1. adsorbate-free Cu (111) facet, surface Cu atom (bonded to 9 Cu, and to C of the adsorbate; 0.2 Å above the adsorbate-free surface's top heavy atom; one of 2 alike) beside intact adsorbed MgCp2, coverage 1.14 per nm²: RPBE ΔSCF on r²SCAN+rVV10 geometries (remark: its lab check passed, but had no case like this; partly dissociated, with a bond stretched by over 18%; at best metastable, as a reacted form is lower) Cu 2p3/2 core-level binding energy relative to EF (calibrated against one experimental peak) 932.57 eV, Cu 2p3/2 binding energy shift relative to the substrate peak -0.24 eV